First-principles data

## additional lithium atom in the amorphous GeO$_2$ matrix, +1 charge state, average over supercells
r2SCAN meta-GGA results
remark: not checked against measurements; a learned potential made the glass
migration barrier over 10 Å from the lowest-energy site: 0.74 eV

## free-standing (101) slab of polar orthorhombic (Pca21) Hf$_{0.5}$Zr$_{0.5}$O$_2$ with 7 cation layers, adsorbate-free, polar along c, Hf and Zr ordered in alternate layers
r2SCAN+rVV10 results
remark: not checked against measurements
layer-resolved ECoN, cation layer 1 from the positive (P+) polar surface: 5.2
layer-resolved ECoN, cation layer 2 from the positive (P+) polar surface: 6.6
layer-resolved ECoN, cation layer 3 from the positive (P+) polar surface: 6.6
layer-resolved ECoN, cation layer 4 from the positive (P+) polar surface: 6.5
layer-resolved ECoN, cation layer 5 from the positive (P+) polar surface: 6.5
layer-resolved ECoN, cation layer 6 from the positive (P+) polar surface: 6.1

## perovskite phase of SrGeO$_3$, fully relaxed, I4/mcm, pseudocubic setting, a ≤ b ≤ c
DFT-LDA results
remark: this method missed its lab check; its symmetry isn't settled
lattice parameter a: 3.759 Å
length of lattice vector b: 3.759 Å
c: 3.785 Å
volume per f.u.: 53.50 Å^3

## the gas-phase abstraction BCl3 + H → BCl2 + HCl
ωB97X-D3(BJ) results
H–Cl internuclear separation for the new bond in the second-listed product: 1.28 Å
Mayer bond order (MBO) of the newly formed H–Cl bond in the second product: 0.99